Simulation summary

| Compound | System | Functional | Remark | C 1s binding energy (referenced to the Fermi level, calibrated to one measured line) [eV] |
|---|---|---|---|---|
| bare (110) face of RuAl | C atom (in C5CrO5; bonded to O and Cr, and to 2 Ru of the surface) of reacted Cr(CO)6 (split into C5CrO5 (on Al and Ru) and CO (on Al and Ru)), adsorption density 1.00 nm⁻² | r²SCAN ΔSCF on r²SCAN+rVV10 geometries | its lab check passed, but had no case like this; other products may be lower | 285.20 |